Simulation summary

## Ga3GeSbAs2(010) surface (Imm2)
r2SCAN+rVV10 results
VBM depth below vacuum: 4.87 eV

## PdIBr (P212121)
r²SCAN results
B0: 8 GPa